First-principles data

amorphous SiO$_2$ with a surface OH density of 4.1 nm⁻², surface O atom (bonded to Si, and to Si of the adsorbate; 0.4 Å below the adsorbate-free surface's top heavy atom) beside the adsorbed product of the step O-SiH(NMe2)2* + H2O → O-SiH(NMe2)(OH)* + HNMe2 (earlier: SiH(NMe2)3 binds at O-H and loses NMe2 as HNMe2), θ = 0.69 nm⁻² by HSE06 ΔSCF on r2SCAN+rVV10 geometries (remark: its lab check passed, but had no case like this; one small patch, and a learned potential made the glass; the surface is metastable, as it has a lower form; the product may have lower forms) → oxygen 1s ionisation energy referred to the adsorbate-free surface's vacuum level after calibration against a single measured line 537.89 eV, O 1s BE shift from the substrate signal -0.28 eV